Q: What does transition-state theory on r2SCAN+rVV10 give for the etch step (*N)2SiF2 + HF(g) + MeOH(g) → (*N)SiF3 + *NH + CH3OH(g) (HF breaking the Si-N back bond, with MeOH as the proton's relay; once the site has reacted with 1 HF; the site also has a dative bond to *NH2) on β-Si3N4(0001) with 6.0 NH2 and 6.0 NH per nm² (1.50 nm² cell) (remark: this method missed its lab check on barriers; a higher saddle may lie on the way; a lower path may exist)?
A: The log10 of the rate constant of crossing the barrier in s⁻¹ (from the adsorbed state, 25 °C) is -9.3, the log10 of the rate constant of crossing the barrier in s⁻¹ (from the adsorbed state, 250 °C) is 0.3 and the log10 of the rate constant of crossing the barrier in s⁻¹ (from the adsorbed state, 600 °C) is 5.5.

Task: estimate the r2SCAN on HSE06 geometries result for the (V$_\text{Ga}$–Sn$_\text{Ga}$) defect complex in GaAs (gallium(III) arsenide) (charge -1, spin 1/2, about C1 symmetry, nucleus: As with 4 Ga at 2.45 to 2.48 Å, 4.09 Å from the atom with the most spin) (remark: probably depends on the cell's size; sensitive to the k-mesh; the isotropic part lacks core polarization; in a test radical the isotropic part was over 25% off the all-electron value).
Answer: isotropic ⁷⁵As hyperfine coupling a 21.1 MHz and axial ⁷⁵As hyperfine coupling b (A∥ = a + 2b) 18.0 MHz

Q: What does r2SCAN with semicore states give for a Zn atom (bonded to 4 O at 1.94 to 2.14 Å) (the lower in coupling of 2 such) in amorphous mixed oxide of indium, gallium and zinc in the atomic proportions 1:1:2 (defect-free, melt-quenched sample 7) (remark: such values missed their lab check; a learned potential made the glass)?
A: The quadrupole coupling C_Q of ⁶⁷Zn is -23.2 MHz.

Q: What does rev-vdW-DF2 give for the transition state for diffusion of N into the Al-terminated θ-CuAl2(001) surface (most weakly held atom of an adsorbed N layer, 5.5 atoms per nm² (4 per cell), remainder left on the surface, between the shallow (≤ 2.15 Å) and deeper (2.15–5 Å) minima, both lowest-energy sites)?
A: The height of N above the clean surface's top atoms is -1.71 Å, the distance from N to the nearest Al is 1.84 Å, the distance from N to the nearest other N of the layer is 3.00 Å and the Bader charge of N is -2.41 e.

Task: estimate the harmonic transition-state theory on rev-vdW-DF2 result for the reaction MoH2Cp2* → MoH2(Cp)* + (Cp)* on Mo(110) precovered with 1.7 (Cp) per nm² (1.75 nm² surface supercell) (remark: this method missed its lab check on clean surfaces' barriers; an adsorbate's ring lies on the surface, and has nearly left its metal; may be too fast, as any rise to the separated fragments isn't counted).
Answer: log10 of the forward rate constant in s⁻¹ (200 °C) 9.7, log10 of the forward rate constant in s⁻¹ (300 °C) 10.3 and log10 of the forward rate constant in s⁻¹ (400 °C) 10.7

Task: estimate the r2SCAN + harmonic transition-state theory result for O vacancy close to the GaN(0001)/Al$_{2}$SiO$_{5}$ interface (2.4 Å into the amorphous Al2SiO5 from interface 1, the Ga face, (0001), of GaN against Al2SiO5, total charge 0, reaction: Si-Si + H2 → Si-H + H-Si) (remark: one path at one site in one model; only H's modes are counted; no tunnelling; not checked against measurements).
Answer: kinetic isotope effect on the reverse rate, hydrogen over deuterium (at 125 °C) 4.2 and kinetic isotope effect on the reverse rate, hydrogen over deuterium (at 400 °C) 2.4

Q: What does binary-encounter-Bethe (BEB) theory on G0W0 levels//ωB97X-D3(BJ) give for gaseous Ga(NMe3) (name: (trimethylamine)gallium) (remark: this method missed its lab check)?
A: The peak total electron-impact ionization cross section is 16.1 Å².

Task: estimate the r2SCAN meta-GGA result for a Ga atom (bonded to 4 O; 2.37 Å from the defect) at interstitial H (charge -1; as a hydroxyl; nearest metals Ga at 2.4 Å, Zn at 2.6 Å, In at 3.0 Å, Ga at 3.1 Å and Ga at 3.5 Å) in amorphous In-Ga-Zn oxide (In:Ga:Zn = 1:2:1) (remark: such values missed their lab check; a learned potential made the glass; it may ionize in a larger cell; metals trap two of the electrons, and in HSE06 such forms are almost never as stable as charge +1).
Answer: quadrupole coupling C_Q of ⁷¹Ga -13.4 MHz and field-gradient asymmetry η 0.36

Task: estimate the PBEsol ΔSCF on r2SCAN geometries result for the (Si$_\text{C}$–Si$_\text{C}$) defect complex in 4H-silicon carbide (4H polytype, charge +2, on the C site with 4 Si at 1.88 to 1.90 Å, atom: C with 4 Si at 1.89 to 1.92 Å, 3.3 Å from the defect) (remark: such values missed their lab check).
Answer: core-level C 1s binding-energy shift (relative to the same site in the perfect crystal) 0.94 eV and core-level C 1s binding-energy shift (relative to the mean over C's sites in the perfect crystal) 0.92 eV

Task: estimate the B3LYP-D4/C-PCM with no outer waters result for aqueous-phase [Ru(C$_{3}$H$_{4}$N$_{2}$)$_{2}$(OH)(H$_{2}$O)$_{3}$]2+ (octahedral, doublet, ligand bound by 2 ring N, protonated at ring N ×2; ligand, in any protonation state: pyrazole).
Answer: O-H bond length of the most positive H 0.973 Å, zero-point energy 626.7 kJ/mol and coordination number of Ru 6

Task: estimate the G0W0@ωB97X-D3(BJ)//ωB97X-D3(BJ) result for gaseous Fe(CO)3(PH3) (name: tricarbonyl(phosphine)iron) (remark: not checked against measurements; a ground state's spin is unsure).
Answer: binding energy of occupied level 1 (counted from the highest, with levels of like energy grouped) 7.1 eV, binding energy of occupied level 2 (counted from the highest, with levels of like energy grouped) 7.4 eV, binding energy of occupied level 3 (counted from the highest, with levels of like energy grouped) 7.8 eV, binding energy of occupied level 4 (counted from the highest, with levels of like energy grouped) 8.1 eV, binding energy of occupied level 5 (counted from the highest, with levels of like energy grouped) 8.6 eV and binding energy of occupied level 6 (counted from the highest, with levels of like energy grouped) 11.9 eV

Q: What does DD-PBE0 on HSE06 geometries give for the (Pt$_\text{Si}$–Bi$_\text{Si}$) defect complex in Si (silicon) (charge 0, spin 1/2, about Cs symmetry, nucleus: Si with 4 Si at 2.35 to 2.36 Å, 3.47 Å from the atom with the most spin) (remark: the ground state is unsure)?
A: The net spin on the atom (in its Voronoi cell) is 0.035 electrons.